| crystal | case | method | remark | ⁶⁹Ga quadrupole coupling constant [MHz] | η_EFG | spin density integrated over the atom's Voronoi cell [electrons] | net s-electron spin within the atom's projector augmented-wave sphere [electrons] | l = 1 component of the spin population in the atom's PAW sphere [electrons] | integrated d spin density inside the atomic PAW sphere [electrons] |
|---|---|---|---|---|---|---|---|---|---|
| α-GaN | pair made of a gallium vacancy and a substitutional manganese impurity at the gallium site, charge +1, spin 2, about C1 symmetry, nucleus: Ga with 4 N at 1.93 to 1.97 Å, 6.1 Å from the atom with the most spin | HSE | a state with opposed spins is lower; the ground state is unsure | 14.8 | 0.16 | -0.006 | -0.005 | -0.011 | 0.008 |